According to GGA-PBEsol, V3RuCo2Si3 (Imm2) (+2.4% biaxial strain in the (001) plane, other dimensions held) has an average nearest-neighbour interatomic distance of 2.369 Å, a shortest bond length from Ru to its first coordination sphere of 2.346 Å and a longest Ru–X distance (X = first-shell neighbor) of 2.535 Å.

At the PBE+D3(BJ) level, W4Se5Te3 (P3m1) (-2.25% uniaxial strain along [1-100], other dimensions held) shows an average nearest-neighbour interatomic distance of 2.572 Å, a shortest bond length from W to its first coordination sphere of 2.527 Å and a longest W–X distance (X = first-shell neighbor) of 2.712 Å.

At the GGA-PBE level, trigonal C6 Si5 Sn1 (P3m1) (-2.4% biaxial strain in the (0001) plane, other dimensions held) shows an average nearest-neighbour interatomic distance of 1.891 Å, a shortest bond length from Si to its first coordination sphere of 1.840 Å and a longest Si–X distance (X = first-shell neighbor) of 1.899 Å.

According to GGA-PBEsol, tetragonal barium zirconium titanium oxide (Ba2ZrTiO6) (P4/mmm) (+3% uniaxial strain along [110], other dimensions held) has an average nearest-neighbour interatomic distance of 2.193 Å, a shortest bond length from Ti to its first coordination sphere of 1.970 Å and a longest Ti–X distance (X = first-shell neighbor) of 2.051 Å.

At the GGA-PBEsol level, tetragonal Ti-Rh-Ni compound Ti4Rh5Ni (P4/mmm) (on the lattice of Ti4Co5Ni) shows an average nearest-neighbour interatomic distance of 2.489 Å and a mean Rh-site bond distance (CN = 14) of 2.677 Å.

At the PBE+D3(BJ) level, monoclinic magnesium tin oxide (MgSn2O3) (P21/m) (+2.4% uniaxial strain along [010], other dimensions held) shows an average nearest-neighbour interatomic distance of 2.091 Å, a shortest bond length from Mg to its first coordination sphere of 1.991 Å and a longest Mg–X distance (X = first-shell neighbor) of 2.060 Å.

At the GGA-PBEsol level, a sheet of zirconium tin telluride (ZrSnTe4) (+0.8% biaxial strain in its plane) shows an average nearest-neighbour interatomic distance of 2.898 Å, a thickness between the outermost atoms of 3.545 Å, a shortest bond length from Te to its first coordination sphere of 2.888 Å and a longest Te–X distance (X = first-shell neighbor) of 3.025 Å.

At the GGA-PBE level, Sc3Ga2AlN6 (Cm) (+1.6% biaxial strain in the (100) plane, other dimensions held) shows an average nearest-neighbour interatomic distance of 2.009 Å, a shortest bond length from Sc to its first coordination sphere of 2.069 Å and a longest Sc–X distance (X = first-shell neighbor) of 2.158 Å.

According to GGA-PBEsol, hexagonal Cl3 F3 Lu2 (P-6m2) (remark: doubtful) has an average nearest-neighbour interatomic distance of 2.471 Å.

At the r²SCAN level, chalcopyrite silver indium sulfide (-3% biaxial strain in the (110) plane, other dimensions held) shows an average nearest-neighbour interatomic distance of 2.455 Å, a shortest bond length from Ag to its first coordination sphere of 2.493 Å and a longest Ag–X distance (X = first-shell neighbor) of 2.508 Å.

According to GGA-PBE, hexagonal tungsten mononitride (P-6m2) (on the lattice of WC) has an average nearest-neighbour interatomic distance of 2.209 Å and a mean N-site bond distance (CN = 6) of 2.209 Å.

At the GGA-PBEsol level, orthorhombic palladium platinum germanide (PdPt5Ge3) (Amm2) (+1.8% shear strain between [100] and [001]) shows an average nearest-neighbour interatomic distance of 2.496 Å, a shortest bond length from Ge to its first coordination sphere of 2.443 Å and a longest Ge–X distance (X = first-shell neighbor) of 2.804 Å.

According to GGA-PBE, trigonal Ca1 O2 Te1 Ti1 (P3m1) (+6.75% shear strain between [0001] and [1-100]) has an average nearest-neighbour interatomic distance of 2.211 Å, a shortest bond length from O to its first coordination sphere of 1.906 Å and a longest O–X distance (X = first-shell neighbor) of 2.692 Å.

At the GGA-PBE level, rhombohedral Br3 Cl3 Cs1 K1 Pt1 (R3m) (on the lattice of CsRbPtCl3Br3) shows an average nearest-neighbour interatomic distance of 2.684 Å and a mean K-site bond distance (CN = 12) of 3.800 Å.

According to r²SCAN, tetragonal calcium titanate (I4/mcm) (+2.4% biaxial strain in the (001) plane, other dimensions held) has an average nearest-neighbour interatomic distance of 2.071 Å, a shortest bond length from Ti to its first coordination sphere of 1.949 Å and a longest Ti–X distance (X = first-shell neighbor) of 1.988 Å.

According to GGA-PBEsol, monoclinic indium gallium aluminum nitride (In4GaAlN6) (Cm) (+2% uniaxial strain along [001], other dimensions held) has an average nearest-neighbour interatomic distance of 2.045 Å, a shortest bond length from N to its first coordination sphere of 1.933 Å and a longest N–X distance (X = first-shell neighbor) of 2.190 Å.

According to GGA-PBEsol, monoclinic tantalum vanadium oxide (TaVO5) (Pm) (on the lattice of TaNbO5) has an average nearest-neighbour interatomic distance of 1.860 Å and a mean V-site bond distance (CN = 6) of 1.979 Å.

At the GGA-PBEsol level, orthorhombic Mn-Ir-Ni-Al compound MnIr2NiAl4 (Cmmm) (on the lattice of MnCo2NiAl4) shows an average nearest-neighbour interatomic distance of 2.441 Å and a mean Ir-site bond distance (CN = 8) of 2.503 Å.

According to GGA-PBE, alpha-aluminum arsenate (on the lattice of AlPO4) has an average nearest-neighbour interatomic distance of 1.721 Å and a mean As-site bond distance (CN = 4) of 1.713 Å.

According to GGA-PBE, NiAs-type barium oxide (P63/mmc) (+1% biaxial strain in the (0001) plane, other dimensions held) has an average nearest-neighbour interatomic distance of 2.774 Å, a shortest bond length from Ba to its first coordination sphere of 2.774 Å and a longest Ba–X distance (X = first-shell neighbor) of 2.774 Å.

According to GGA-PBEsol, orthorhombic perovskite magnesium metagermanate (+3% uniaxial strain along [001], other dimensions held) has an average nearest-neighbour interatomic distance of 1.940 Å, a shortest bond length from Ge to its first coordination sphere of 1.899 Å and a longest Ge–X distance (X = first-shell neighbor) of 1.935 Å.

According to r²SCAN, InGaTeSe (P2/m) (+1.6% uniaxial strain along [001], other dimensions held) has an average nearest-neighbour interatomic distance of 2.883 Å, a shortest bond length from Se to its first coordination sphere of 2.827 Å and a longest Se–X distance (X = first-shell neighbor) of 3.259 Å.

At the GGA-PBE level, hexagonal As1 Co3 Mn3 P2 (P-62m) (+6.75% shear strain between [1-100] and [11-20]) shows an average nearest-neighbour interatomic distance of 2.282 Å, a shortest bond length from As to its first coordination sphere of 2.329 Å and a longest As–X distance (X = first-shell neighbor) of 2.507 Å.

At the GGA-PBE level, rhombohedral C1 Mo1 N1 Nb1 (R3m) (-3% biaxial strain in the (0001) plane, other dimensions held) shows an average nearest-neighbour interatomic distance of 2.109 Å, a shortest bond length from N to its first coordination sphere of 2.173 Å and a longest N–X distance (X = first-shell neighbor) of 2.323 Å.